{"formula": "Ir₂Cu₂Ag₂Ni", "sg": "P1", "case": "ordering with Cm symmetry, 82% of pairs unlike", "xc": "HSE12s", "calculated band-gap energy [eV]": 0.00}